Computed values

Within DFT (PBEsol), a lithium-for-tantalum substitution in cubic Co2 Ta1 (#227) (1 in 8) is found to have a density of states within about 0.4 eV of the Fermi energy of 1.359 states/eV per atom, a spin polarization near E_F of -13.70 % and a maximum local spin moment of 0.397 Bohr magnetons.
a tetragonal Cl5 Cs2 Mo1 O1(1 0 0) slab (#107) (7.2 Å film) was studied in r2SCAN meta-GGA, where its theoretical band gap equals 1.66 eV.
Within r2SCAN meta-GGA, a silver-for-platinum substitution (next to 12 Pt) in tetragonal Mo1 Pt4 (#139) (12.5% Ag) is found to have an a of 2.767 Å, a c-axis lattice parameter of 20.09 Å, an avg. dopant–NN distance (12 neighbors) of 2.823 Å and a lattice volume change on a per-atom basis of 0.983 %.
Within r2SCAN meta-GGA, Mg substituting for In (next to 4 P) in In5Ga3P6Sb2 (Fmm2) (1 in 10) (remark: doubtful) is found to have a substitutional energy of -0.14 eV.
orthorhombic P3 S1 Sc4 (#65) was studied in PET-MAD-S 1.6 (machine-learned potential), where its θ_D from the mean sound velocity equals 544.6 K.
Within B3PW91, an arsenic-for-nitrogen substitution in pyrite-type palladium dinitride (#205) (1 in 32) (remark: doubtful) is found to have a theoretical maximum bandgap in the neighbourhood of the Fermi energy of 0.498 eV and a theoretical electronic gap between occupied and empty levels of 0.498 eV.
Within DFT (PBEsol), Ir2CuNi (Pmm2) is found to have an average volume per atom of 12.7 Å³/atom.
Within HSE06 hybrid DFT, monoclinic Al8 Mo3 (#12) (remark: doubtful: the average over energy may be far from the value at the Fermi level itself, and can even change the other way) is found to have a density of states within about 0.4 eV of the Fermi energy of 0.073 states/eV per atom.